DFT-r2SCAN predicts that an O atom (bonded to 1 Ga and 2 Zn; 3.05 Å from the defect) at interstitial H (charge -1; as a hydroxyl; nearest metals Zn at 2.5 Å, Ga at 2.7 Å, In at 2.9 Å, Ga at 3.3 Å and Ga at 3.6 Å) in low-density a-InGaZnO₄ model with ρ = 5.24 g·cm⁻³ (remark: such values missed their lab check; a learned potential made the glass; metals trap two of the electrons, and in HSE06 such forms are almost never as stable as charge +1; includes a lasting rearrangement of the glass; the sign means little, as η is near 1) has a quadrupole coupling C_Q of ¹⁷O of 4.00 MHz and a field-gradient asymmetry η of 0.90.